{"formula": "MoAl₅", "sg": "P6₃22, hexagonal", "xc": "PBE", "C33 [GPa]": 270.9, "C44 [GPa]": 102.2}
{"formula": "HfSi₂O₆", "sg": "C222, orthorhombic", "case": "+3.6% shear deformation between [100] and [010]", "xc": "LDA", "strain-induced change in total energy [meV per atom]": 1.687, "τ [GPa]": 0.918}
{"formula": "Ni₄AgCuSb₂", "sg": "Pm, monoclinic", "xc": "PBE", "average volume per atom [Å^3/atom]": 14.7}
{"formula": "ordered Si₀.₅Ge₂.₅N₄", "sg": "Pm, monoclinic", "case": "ε_biax = +0.8% in the (001) plane", "xc": "r2SCAN", "distance from Si to its farthest first-shell neighbor [Å]": 1.789, "out-of-plane strain ε_⊥ for the (001) orientation [%]": -0.644}